According to DLPNO-CCSD(T)/CBS//B3LYP-D4 plus ωB97M-V/SMD solvation, the aqueous cleavage of the Si-C bond of Si(OH)2-CH2 in the ring Si(OH)2CH2(SiH2CH2) (a cluster model of SiC or SiCO) by OH⁻ (3 extra explicit H2O, [etchant] = 1 M, associative pathway) (remark: this method missed its lab check; the change with temperature is unreliable) has a log10(k<sub>Eyring</sub>/s⁻¹) per bond at 80 °C with 1 mol/L etchant of 4.1.
At the r2SCAN level, a Zn atom (bonded to 4 O; 3.11 Å from the defect) at interstitial H (charge -1; as H on metal; nearest metals Ga at 1.6 Å, Zn at 2.5 Å, Zn at 3.0 Å, Zn at 3.1 Å and Zn at 3.2 Å) in amorphous gallium-zinc oxide (2:1 Ga:Zn) (remark: not checked against measurements; a learned potential made the glass; usually not the lowest form at this charge; without the cell's charged background, about 0.2 eV higher per unit of positive charge; with the core hole its sign may differ) shows an initial-state zinc 1s core-electron binding energy minus its mean value in the film without defects of 0.14 eV and a Zn 1s binding energy shift without final-state effects, relative to the same atom in the absence of the defect of 0.04 eV.
According to rev-vdW-DF2, solid Co(C7H9N)2(hfac)2 (C7H9N has SMILES CCc1ccncc1) (molecular solid with P21/c symmetry, 2-formula-unit primitive cell, idealized ordered version of a disordered crystal) has an average cobalt–oxygen bond length of 2.023 Å, an average cobalt–nitrogen bond length of 2.134 Å, a closest intermolecular O···H contact of 2.43 Å, a closest intermolecular C···H contact of 2.82 Å and a closest intermolecular F···H contact of 2.53 Å.
According to ωB97X-D3(BJ), the gas-phase oxidative addition IrH(PF3)3 + NH3 → IrH2(NH2)(PF3)3 (remark: a species has a lower, rearranged form; the path may end in a higher isomer of the product; a species is a high-lying triplet, not what would really form) has an entropy of reaction at 298 K and 1 bar of -141.0 J/(mol K) and a ΣZPE(products) − ΣZPE(reactants) of -4.3 kJ mol⁻¹.
According to r2SCAN molecular dynamics, one impact of a neutral 25 eV Kr atom on initially bare Si(100), with buckled dimers (p(2×2)), after adding 13.5 F per nm² (incident along the normal, on a line that passes 0.72 Å from F 1.0 Å above the top and 1.81 Å from Si 0.2 Å below the top, slab at 0 K, depths below the host's highest atom, negative above it) (remark: the total energy wasn't well conserved; one trajectory, not a mean) has a projectile KE after 1.3 fs of 25.01 eV, a projectile KE after 9.8 fs of 24.90 eV, a projectile KE after 18.5 fs of 23.58 eV, a projectile KE after 27.7 fs of 17.15 eV, a projectile KE after 29.8 fs of 15.26 eV and a projectile KE after 40.2 fs of 9.09 eV.
At the rev-vdW-DF2 level, an isolated Mg atom adsorbed on a bare, distorted cubic TaN(100) slab (remark: the same calculation in r2SCAN+rVV10 missed its lab check on metal adatoms; a soft, vacancy-free slab, unlike the real crystal) shows a ΔE<sub>ads</sub> from the free atom (negative = exothermic) of -1.057 eV.
According to rev-vdW-DF2, MoCl<sub>5</sub>* + SiCl<sub>3</sub>* → MoCl<sub>4</sub>* + SiCl<sub>4</sub>* on Mo/Si-terminated t-MoSi<sub>2</sub>(110) (remark: this method missed its lab check) has an E<sub>TS</sub> − E<sub>IS</sub>, with the reactants adsorbed separately as the initial state of 0.80 eV.
At the HSE06 on r2SCAN geometries level, Y_i in amorphous Ta<sub>2</sub>O<sub>5</sub> (charge state +3, averaged over cells) (remark: not checked against measurements; a learned potential made the glass) shows an overall barrier to travel 10 Å from the most stable position of 2.78 eV.
At the RPBE level, a cluster of 4 antimony atoms on the tungsten (110) surface with half a monolayer of oxygen ordered (2×1) in threefold hollow sites (most stable cluster geometry obtained, surface reaction not included) (remark: the same calculation in r2SCAN+rVV10 missed its lab check; a larger cell may hold a lower, longer shape; the flat form isn't level) shows a binding energy per atom relative to isolated adatoms (positive = bound) of -0.31 eV, an E_(N−1) + E<sub>1</sub> − E<sub>N</sub> (adsorbed clusters and isolated adatom) of -1.08 eV, a binding energy per atom relative to free atoms (positive = bound) of 2.35 eV and a fragmentation energy, N → 2 + 2 atoms, both fragments adsorbed of -1.06 eV.
According to LC-ωPBE-D3(BJ)/SMD//B3LYP-D4, cleavage of the Si–O bond in Si(CH<sub>3</sub>)(OH)<sub>2</sub>-OSi(OH)<sub>3</sub>, a molecular model of low-k organosilicate glass, by the H<sub>2</sub>F<sub>3</sub>⁻ ion in water (3 extra explicit H2O, [etchant] = 1 M, associative pathway) (remark: this method missed its lab check; in ωB97M-V/SMD it lies below a neighboring minimum, so is no barrier from that side) has a Gibbs free energy change from the isolated reactants to the second transition state (hydrogen transfer) at 25 °C of 54.7 kJ mol⁻¹.
According to r2SCAN+rVV10, a gain peak (mostly the Si-O stretch of O bonded to Hf and Si; the higher in wavenumber of 2 such) in the infrared difference spectrum (after less before, reacting groups only, field normal to the surface, 20 cm-1 line width) of the step (O)2HfCl2* + H2O → (O)2HfCl(OH)* + HCl (earlier: HfCl4 binds at O-H and loses Cl as HCl, then the grafted group loses Cl as HCl to another O-H) on SiO<sub>2</sub> (amorphous, surface OH: 4.1 nm⁻²) (1.5 nm² supercell) (remark: not checked against measurements; one small patch, and a learned potential made the glass; the product may have lower forms) has an IR intensity gain per cell, expressed as a single line of equal peak height of 94 km/mol.
According to r2SCAN+rVV10//rev-vdW-DF2, the reaction H2O* → OH* + H* on Mo(110) precovered with 1.7 C6H6 per nm² (1.75 nm² cell) (remark: not checked against measurements) has a reaction energy at infinite separation of the adsorbed species of -1.53 eV.
At the r2SCAN molecular dynamics level, a primary C recoil in hexagonal silicon carbide (SiC) (P6<sub>3</sub>mc, hexagonal) (4H stacking, 192-atom box at 0 K, single recoil event with 97.2 eV transferred to an atom bound to 4 silicon atoms on one of the crystallographically distinct sites, knock-on direction tilted about 3° from [0001] and 68° from aiming at a bonded neighbour, with the Si atom 3.1 Å ahead lying 0.2 Å off the recoil line) shows a kinetic energy of the primary knock-on atom at 269.82 fs of 0.59 eV and a kinetic energy of the primary knock-on atom at 405.03 fs of 0.66 eV.
At the r2SCAN+rVV10 level, the reaction Si-O + HBr → Si-Br + H-O of one molecule with one Si-O bond in amorphous Si4O5N2 (at one 1.64 Å bond picked as typical, with the attacked Si bonded to 3 O and 1 N, and the leaving O to 2 Si at an angle of 117° to the bond, with the molecule beside it, before it reacts) (remark: a learned potential made the glass) shows an interatomic distance from the attacked Si center to the leaving-group O of 1.64 Å, an interatomic distance from the attacked Si center to the Br of the reacting molecule of 5.00 Å, a distance d(Br–H) between the molecule's Br and the H being transferred of 1.43 Å and a distance between the leaving O and the transferred H of 2.52 Å.
At the ωB97M-V/SMD//B3LYP-D4 with no outer waters level, the reduction half-reaction [TiF<sub>2</sub>(OH)<sub>2</sub>(H<sub>2</sub>O)<sub>2</sub>] + H⁺ + e⁻ ⇌ [TiF<sub>2</sub>(OH)(H<sub>2</sub>O)<sub>3</sub>] in aqueous solution (remark: this method missed its lab check; the method's mean absolute error on like measurements is 0.49 V) shows a standard redox potential (vs. SHE) of -0.19 V.
At the (RPA+rSE)@PBEsol//r2SCAN+rVV10 level, the reaction HF(g) → HF(surface, split or whole) on HF-adsorbed β-Si<sub>3</sub>N<sub>4</sub>(0001) (rearranged, initially clean, 9.3 molecules/nm²) (surface unit cell of 1.50 nm²) (remark: not checked against measurements; a rebuilt layer, which a real surface needn't reach; its edge-sharing tetrahedra may be unusually reactive) shows a mean ΔE<sub>rxn</sub> from zero up to this coverage of -2.96 eV.